formula  space group  method  result
PdSiSb  P21/c  r²SCAN  imaginary part of the interband dielectric function at 0.5 eV 19; imaginary part of the interband dielectric function at 0.75 eV 25; imaginary part of the interband dielectric function at 1 eV 28; imaginary part of the interband dielectric function at 1.25 eV 28; imaginary part of the interband dielectric function at 1.5 eV 28; imaginary part of the interband dielectric function at 2 eV 36
trigonal SrMgAu2Al2  P-3m1  r²SCAN  imaginary part of the interband dielectric function at 0.5 eV 10; imaginary part of the interband dielectric function at 0.75 eV 27; imaginary part of the interband dielectric function at 1 eV 30; imaginary part of the interband dielectric function at 1.25 eV 13; imaginary part of the interband dielectric function at 1.5 eV 14; imaginary part of the interband dielectric function at 2 eV 20
Ba3Pd4Bi2  C2/m  r2SCAN+rVV10  imaginary part of the interband dielectric function at 3 eV 9.4; imaginary part of the interband dielectric function at 5 eV 7.0
tetragonal K3Cu2Br7  I4/mmm  r2SCAN+U+rVV10  imaginary part of the interband dielectric function at 3 eV 0.03; imaginary part of the interband dielectric function at 5 eV 0.50
rhombohedral Sr2YMg9  R-3m  r²SCAN  imaginary part of the interband dielectric function at 3 eV 8.0; imaginary part of the interband dielectric function at 5 eV 1.8
monoclinic Hf3CuBi  C2/m  r²SCAN  imaginary part of the interband dielectric function at 0.5 eV 60; imaginary part of the interband dielectric function at 0.75 eV 36; imaginary part of the interband dielectric function at 1 eV 29; imaginary part of the interband dielectric function at 1.25 eV 27; imaginary part of the interband dielectric function at 1.5 eV 25; imaginary part of the interband dielectric function at 2 eV 20
tetragonal YRuSn3  I4mm  r²SCAN  imaginary part of the interband dielectric function at 0.5 eV 19; imaginary part of the interband dielectric function at 0.75 eV 31; imaginary part of the interband dielectric function at 1 eV 25; imaginary part of the interband dielectric function at 1.25 eV 26; imaginary part of the interband dielectric function at 1.5 eV 32; imaginary part of the interband dielectric function at 2 eV 23
tetragonal Ca2Ir4GeP3  P-4m2  r²SCAN  imaginary part of the interband dielectric function at 0.5 eV 40; imaginary part of the interband dielectric function at 0.75 eV 39; imaginary part of the interband dielectric function at 1 eV 42; imaginary part of the interband dielectric function at 1.25 eV 35; imaginary part of the interband dielectric function at 1.5 eV 22; imaginary part of the interband dielectric function at 2 eV 14
monoclinic CuAu3Zn  C2/c  r²SCAN  imaginary part of the interband dielectric function at 0.5 eV 51; imaginary part of the interband dielectric function at 0.75 eV 33; imaginary part of the interband dielectric function at 1 eV 21; imaginary part of the interband dielectric function at 1.25 eV 11; imaginary part of the interband dielectric function at 1.5 eV 5.4; imaginary part of the interband dielectric function at 2 eV 3.0
orthorhombic CaAuInGa  Cmc21  r²SCAN  imaginary part of the interband dielectric function at 3 eV 16; imaginary part of the interband dielectric function at 5 eV 4.8
monoclinic Sc2PdGe3  Cm  r²SCAN  imaginary part of the interband dielectric function at 0.5 eV 62; imaginary part of the interband dielectric function at 0.75 eV 59; imaginary part of the interband dielectric function at 1 eV 43; imaginary part of the interband dielectric function at 1.25 eV 30; imaginary part of the interband dielectric function at 1.5 eV 28; imaginary part of the interband dielectric function at 2 eV 23
tetragonal Sc5Ru4Au  P4/mmm  r²SCAN  imaginary part of the interband dielectric function at 0.5 eV 67; imaginary part of the interband dielectric function at 0.75 eV 32; imaginary part of the interband dielectric function at 1 eV 26; imaginary part of the interband dielectric function at 1.25 eV 15; imaginary part of the interband dielectric function at 1.5 eV 11; imaginary part of the interband dielectric function at 2 eV 11
hexagonal BaGaBi  P63mc  r2SCAN+rVV10  imaginary part of the interband dielectric function at 0.5 eV 19; imaginary part of the interband dielectric function at 0.75 eV 21; imaginary part of the interband dielectric function at 1 eV 21; imaginary part of the interband dielectric function at 1.25 eV 18; imaginary part of the interband dielectric function at 1.5 eV 15; imaginary part of the interband dielectric function at 2 eV 18
rhombohedral La4PtAgAu2  R-3m  r²SCAN  imaginary part of the interband dielectric function at 3 eV 6.8; imaginary part of the interband dielectric function at 5 eV 9.6
hexagonal Ba2AuZnSn2  P-6m2  r²SCAN  imaginary part of the interband dielectric function at 0.5 eV 14; imaginary part of the interband dielectric function at 0.75 eV 18; imaginary part of the interband dielectric function at 1 eV 15; imaginary part of the interband dielectric function at 1.25 eV 25; imaginary part of the interband dielectric function at 1.5 eV 14; imaginary part of the interband dielectric function at 2 eV 15
rhombohedral Pd2AlSn4  R-3m  r²SCAN  imaginary part of the interband dielectric function at 3 eV 12; imaginary part of the interband dielectric function at 5 eV 5.9
hexagonal Zr2AsTe  P63/mmc  r²SCAN  imaginary part of the interband dielectric function at 0.5 eV 27; imaginary part of the interband dielectric function at 0.75 eV 40; imaginary part of the interband dielectric function at 1 eV 35; imaginary part of the interband dielectric function at 1.25 eV 20; imaginary part of the interband dielectric function at 1.5 eV 13; imaginary part of the interband dielectric function at 2 eV 13
monoclinic Sc2Hf2C3  C2/m  r²SCAN  imaginary part of the interband dielectric function at 3 eV 8.3; imaginary part of the interband dielectric function at 5 eV 7.4
hexagonal Sc5Ge3  P63/mcm  r²SCAN  imaginary part of the interband dielectric function at 3 eV 13; imaginary part of the interband dielectric function at 5 eV 10
cubic TiCoPtIn  F-43m  r²SCAN  imaginary part of the interband dielectric function at 3 eV 20; imaginary part of the interband dielectric function at 5 eV 10
TaCoGa  P-6m2  r²SCAN  imaginary part of the interband dielectric function at 0.5 eV 22; imaginary part of the interband dielectric function at 0.75 eV 15; imaginary part of the interband dielectric function at 1 eV 17; imaginary part of the interband dielectric function at 1.25 eV 20; imaginary part of the interband dielectric function at 1.5 eV 20; imaginary part of the interband dielectric function at 2 eV 24
trigonal ordered NbSe0.5S1.5  P3m1  r2SCAN+rVV10  imaginary part of the interband dielectric function at 3 eV 12; imaginary part of the interband dielectric function at 5 eV 11
orthorhombic Sr2Zn3In  Fmmm  r²SCAN  imaginary part of the interband dielectric function at 3 eV 5.7; imaginary part of the interband dielectric function at 5 eV 3.7
LaPt4Zn  P-6m2  r²SCAN  imaginary part of the interband dielectric function at 3 eV 17; imaginary part of the interband dielectric function at 5 eV 6.6
Hf4AuSiC2  P-6m2  r²SCAN  imaginary part of the interband dielectric function at 3 eV 12; imaginary part of the interband dielectric function at 5 eV 8.4
tetragonal SrPtZnGa2  I-4m2  r²SCAN  imaginary part of the interband dielectric function at 3 eV 7.0; imaginary part of the interband dielectric function at 5 eV 5.9
ZrPd2Zn2  C2/m  r²SCAN  imaginary part of the interband dielectric function at 3 eV 12; imaginary part of the interband dielectric function at 5 eV 9.2
monoclinic Mg2RhSn2  C2/m  r²SCAN  imaginary part of the interband dielectric function at 0.5 eV 78; imaginary part of the interband dielectric function at 0.75 eV 43; imaginary part of the interband dielectric function at 1 eV 28; imaginary part of the interband dielectric function at 1.25 eV 22; imaginary part of the interband dielectric function at 1.5 eV 20; imaginary part of the interband dielectric function at 2 eV 15
cubic Hf3NiAl2N  Fd-3m  r²SCAN  imaginary part of the interband dielectric function at 0.5 eV 47; imaginary part of the interband dielectric function at 0.75 eV 41; imaginary part of the interband dielectric function at 1 eV 46; imaginary part of the interband dielectric function at 1.25 eV 38; imaginary part of the interband dielectric function at 1.5 eV 26; imaginary part of the interband dielectric function at 2 eV 18
tetragonal CrCo2ZnC  P4/mmm  r²SCAN  imaginary part of the interband dielectric function at 3 eV 11; imaginary part of the interband dielectric function at 5 eV 8.1
tetragonal TiTaCuAu  P4mm  r²SCAN  imaginary part of the interband dielectric function at 0.5 eV 43; imaginary part of the interband dielectric function at 0.75 eV 31; imaginary part of the interband dielectric function at 1 eV 26; imaginary part of the interband dielectric function at 1.25 eV 22; imaginary part of the interband dielectric function at 1.5 eV 20; imaginary part of the interband dielectric function at 2 eV 30
orthorhombic HfNb5  Cmmm  r²SCAN  imaginary part of the interband dielectric function at 0.5 eV 107; imaginary part of the interband dielectric function at 0.75 eV 47; imaginary part of the interband dielectric function at 1 eV 36; imaginary part of the interband dielectric function at 1.25 eV 21; imaginary part of the interband dielectric function at 1.5 eV 16; imaginary part of the interband dielectric function at 2 eV 14